First-principles data

Formula, Case, Theory, Remark, Result
silver diffusion along the coincidence-site-lattice interface between iridium (111) and titanium-terminated TiN(111), "periodic interface cell with 16:13 surface cells, 13.9° between the lattices, TiN strain 0.8% × 0.8%", r²SCAN, this method missed its lab check; an idealized interface, energy of the substitutional Ag above the most stable state of Ag there 0.00 eV
amorphous Si42C10O64 cell representing H-free SiOC with 9 at.% C, "reaction Si-O + H2S → Si-SH + H-O of one molecule with one Si-O bond, at the bond site of the lowest-energy saddle point identified", r2SCAN on r2SCAN+rVV10 geometries, "barely checked against measurements; the glass is a bond-switching model; probably about 0.2 eV too low, to judge by coupled cluster on molecules", activation barrier (from the molecule's lowest state beside the bond) 0.96 eV
"In-Ga-Zn oxide (amorphous, 1:4:1 metal atomic ratio)", "O atom (bonded to 3 Ga at 1.83 to 1.96 Å), pristine, quenched model 4", HSE06 on r2SCAN geometries, such values missed their lab check; a learned potential made the glass, quadrupole coupling C_Q of ¹⁷O 6.61 MHz
GaAs (F-43m) with 6.25% of the Ga atoms replaced by Hg (1.4×10²¹ cm⁻³), "periodically doped with neutral impurities, r2SCAN cell parameters from before doping, excluding SOC", LAK on r2SCAN geometries, not checked against measurements, spectral weight kept by the unfolded band (at the Fermi surface) 66 %; share of the band on Hg (at the Fermi surface) 9.2 %; share of the band on the replaced atom before doping (at the Fermi surface) 1.8 %
a-GaZnO (Ga:Zn = 1:5), "Zn atom (bonded to 3 O; to 4 O without the defect; 2.53 Å from the defect) at an O vacancy with one H 2.3 Å away (charge -1; as H on metal; the missing O was bonded to 2 Ga and 1 Zn; the metals nearest to the vacant site are Ga at 1.6 Å, Ga at 1.8 Å, Zn at 2.5 Å, Zn at 2.9 Å and Zn at 3.3 Å)", r²SCAN, "such values missed their lab check; a learned potential made the glass; metals trap two of the electrons, and in HSE06 such forms are almost never as stable as charge +1", quadrupole coupling C_Q of ⁶⁷Zn 45.5 MHz; field-gradient asymmetry η 0.52
gas-phase dissociative electron attachment e⁻ + V(NtBu)Br3 → V(NtBu)Br2 + Br⁻, -, ωB97M-V//ωB97X-D3(BJ), not checked against measurements; the double hybrid and the other functionals disagree, thermochemical threshold energy at 0 K -0.69 eV
"In-Ga-Zn oxide (amorphous, 3:1:1 metal atomic ratio)", "O atom (bonded to 3 In; to 3 In and 1 Ga without the defect; 2.68 Å from the defect) at an O vacancy (charge +2; the missing O was bonded to 4 In; nearest metals In at 2.2 Å, In at 2.6 Å, In at 2.7 Å, In at 3.1 Å and In at 3.6 Å)", LAK on r2SCAN geometries, such values missed their lab check; a learned potential made the glass, quadrupole coupling C_Q of ¹⁷O 3.77 MHz
"hydroxylated monoclinic HfO2(-111) surface (2.3 terminal OH/nm², 2.3 bridging OH/nm²)", "Cl atom (in AlClHO; bonded to Al) of the adsorbed product of the step O-AlMeCl* + H2O → O-AlCl(OH)* + CH4 (earlier: AlMe2Cl monomer binds at O-H and loses Me as CH4), coverage 0.76 × 10¹⁴ cm⁻²", PBEsol ΔSCF on r2SCAN+rVV10 geometries, not checked against measurements; the product may have lower forms, core-level Cl 2p3/2 binding-energy shift (relative to Cl bonded to Al in gaseous AlMe2Cl) -0.90 eV
AlN(10-10) with one OH adsorbed at each top-layer Al site and one H at each top-layer N site, "W atom (in F6W; bonded to 6 F, and to O of the surface) of reacted WF6 (turned into F6OW (with O from the slab, on Al)), coverage 1.08 × 10¹⁴ cm⁻²", PBEsol ΔSCF on r2SCAN+rVV10 geometries, "its lab check passed, but had no case like this; the surface is metastable, as it has a lower form; its calibration, in a metal, may not carry over; other products may be lower; less sure, as electrons probably drifted into a level that the hole pulls down; functionals disagree widely; less sure for a transition metal in a compound", "core-level W 4f7/2 binding energy (from the vacuum level of the adsorbate-free surface, calibrated to one measured line) 41.59 eV"
beta-trisilicon tetranitride, "Bi_Si, charge -2, spin 1/2, about Cs symmetry, nucleus: N with 3 Si at 1.73 to 1.77 Å, 3.06 Å from the atom with the most spin, mean of 2 alike", r2SCAN on HSE06 geometries, -, quadrupole coupling eQVzz/h of ¹⁴N -2.24 MHz; net spin on the atom (in its Voronoi cell) 0.037 electrons
reaction Ru(Me-amd)2(CO)2* → Ru(Me-amd)(CO)2* + Me-amd* on Al-terminated RuAl(100) precovered with 4.3 C2H5 per nm², "1.61 nm² cell, Me-amd: N,N'-dimethylacetamidinate", optB88-vdW//rev-vdW-DF2, "the same calculation in rev-vdW-DF2 missed its lab check on clean surfaces' barriers; the barrier may be too high, as the path starts above the reactants' lowest state; only an estimate, as no saddle converged", activation barrier from the adsorbed reactant 1.74 eV; energy of the transition state relative to the gas-phase reactant 0.46 eV
C diffusion along the fcc-Ir (001) Σ5 twist grain boundary, -, r²SCAN, this method missed its lab check, segregation energy from its most stable site in bulk Ir (negative if bound) -1.21 eV
dual cation-doped m-HfO2 (P21/c) with La on 3.12% and Y on 3.12% of cation sites and charge-compensating vacancies on 1.56% of O sites, "0 GPa, Hf30LaYO63 quasirandom supercell, single configuration", r2SCAN+rVV10, -, monoclinic angle 99.0 degrees; volume per cation site 34.70 Å³
gas-phase abstraction Cu(P(CH3)3)Cp + NH2 → Cu(P(CH2)(CH3)2)Cp + NH3, -, transition-state theory with Eckart tunneling on ωB97M-V//ωB97X-D3(BJ), "not checked against measurements; overstated, as the saddle lies below the reactants", "log10 of the rate constant in cm³ molecule⁻¹ s⁻¹ (100 °C, high-pressure limit) -13.6; log10 of the rate constant in cm³ molecule⁻¹ s⁻¹ (200 °C, high-pressure limit) -13.6; log10 of the rate constant in cm³ molecule⁻¹ s⁻¹ (300 °C, high-pressure limit) -13.6; log10 of the rate constant in cm³ molecule⁻¹ s⁻¹ (400 °C, high-pressure limit) -13.6"
[Ru(C3H2O4)2(OH)(H2O)]²⁻ dianion in the aqueous phase, "octahedral, doublet, ligand bound by 4 carboxyl O; ligand, in any protonation state: malonate", B3LYP-D4/C-PCM with no outer waters, -, highest harmonic wavenumber 3796 cm-1
Si-O scission by HF2⁻(aq) in SiF3-OGa(OH)2(H2O) (Ga silicate cluster), "3 additional explicit H₂O, etchant at 1 mol L⁻¹, associative reaction path", PBE0-D3(BJ)/SMD//B3LYP-D4, "this method missed its lab check; includes the metal's uptake of water; the metal may hold too few waters; forms with a further bridge, which can be much lower, were left out", "Gibbs energy of the reactant complex relative to the separated reactants (25 °C) -15.6 kJ/mol; Gibbs energy of the first transition state relative to the separated reactants (Si-F forms and H transfer, 25 °C) 2.5 kJ/mol; Gibbs energy of the first intermediate relative to the separated reactants (adduct, 25 °C) -31.9 kJ/mol; Gibbs energy of the second intermediate relative to the separated reactants (adduct, 25 °C) -27.7 kJ/mol; Gibbs energy of the third transition state relative to the separated reactants (Si-F forms and H transfer, 25 °C) -7.3 kJ/mol; Gibbs energy of the third intermediate relative to the separated reactants (adduct, 25 °C) -53.8 kJ/mol"